{"formula": "RuAl2", "sg": "Fddd", "case": "(100) surface, 10.6 Å film", "xc": "SCAN", "remark": "doubtful: it includes the strain energy of another functional's geometry", "surface formation energy [J/m2]": 2.64}
{"formula": "Sc9ZrIn2", "sg": "P4/mmm", "case": "hafnium on the scandium site (site 2 of 4), 5.56% Hf", "xc": "AM05", "density of states within about 0.4 eV of the Fermi energy [states/eV per atom]": 1.354}
{"formula": "Zr3GeO8", "sg": "I-42m", "case": "rhodium on the zirconium site (8-fold site), 1 in 6", "xc": "sX-LDA", "theoretical energy gap between occupied and unoccupied states [eV]": 1.690, "total magnetization of the cell [μ_B]": 1, "maximum local spin moment [μ_B]": 0.859}
{"formula": "Ti2RuAu", "sg": "P4/mmm", "case": "Hf substituting for Ti, 1 in 16", "xc": "rev-vdW-DF2", "density of states within about 0.4 eV of the Fermi energy [states/eV per atom]": 0.915}